Computed values

Formula & Space group & System & Method & Remark & Result \\
\hline
NiTa2O6 & P42/mnm & Mg substituting for Ni, 1 in 4 & r²SCAN & - & lattice constant a 4.726 angstrom; lattice parameter c 9.113 angstrom; average of the 6 shortest interatomic distances from the doping site 2.090 angstrom; volume change per atom 0.255 % \\
CsNaPH & P3m1 & (11-20) surface, 10.2 Å film & GGA-PBEsol & - & E$_{vac}$ − E$_{VBM}$ 2.85 eV \\
strontium hexafluorotitanate & Fm$\bar{3}$m & - & GGA-PBEsol & doubtful & harmonic mean of the directional hole effective masses 6.208 mₑ \\
CaZnO$_2$ & Pnma & Lu at the Ca position, substituted fraction x = 1/8 & GGA-PBEsol & - & energy of substitution -0.03 eV \\
NbMnRu2 & P4/mmm & - & r²SCAN & - & density of states within about 0.4 eV of the Fermi energy 0.526 states/eV per atom; spin polarisation near the Fermi level 56.77 %; maximum local spin moment 3.788 μB \\
CoCuSn$_4$ & R$\bar{3}$m & - & LDA & doubtful: it includes the strain energy of another functional's geometry & formation enthalpy -0.09 eV atom⁻¹ \\
HfZr2Ag & P4/mmm & (110) surface, 8.9 Å film & r2SCAN+D3(BJ)-ATM & - & work function Φ 3.88 eV \\
Ge3BiGaTe6 & Cm & neutral Te vacancy (site 2 of 6), 33-atom cell, from the pure elements & LDA & - & formation energy E$_f$ 1.15 eV \\